Compound & Case & Theory & Remark & Ionization energy shift with respect to the bare film (referenced to the bulk band edge, average of both faces) [eV] \\
\hline
unsupported (110) nanosheet comprising 8 cationic layers of orthorhombic Pca21-ZrO$_{2}$ & polar along c, each face carrying 4 H$_{2}$O per 37 Å² surface cell & one-shot HSE06 on r2SCAN+rVV10 orbitals and geometries & not checked against measurements; some molecules are loosely bound and turn easily; sensitive to the arrangement of H & 0.70 \\
substrate-free HfO$_{2}$ film 8 cation layers thick, cut parallel to the (011) plane of the monoclinic P21/c crystal & HF coverage of 1 per 37 Å² on each side & one-shot HSE06 on r2SCAN+rVV10 orbitals and geometries & not checked against measurements; sensitive to the arrangement of H & 1.26 \\
10-cation-layer free-standing (11$\bar{2}$0) slab of hexagonal wurtzite AlN (P63mc) & H$_{2}$O coverage of 4 per 27 Å² on each side & one-shot HSE06 on r2SCAN+rVV10 orbitals and geometries & not checked against measurements; some molecules are loosely bound and turn easily; sensitive to the arrangement of H & 0.92 \\
substrate-free Hf$_{0.5}$Zr$_{0.5}$O$_{2}$ film 6 cation layers thick, cut parallel to the (001) plane of the monoclinic P21/c crystal & 27 Å² in-plane cell with alternate Hf and Zr layers, 1 O removed and 1 NH substituted at each of the two surfaces & one-shot HSE06 on r2SCAN+rVV10 orbitals and geometries & not checked against measurements; sensitive to the arrangement of H & -0.99 \\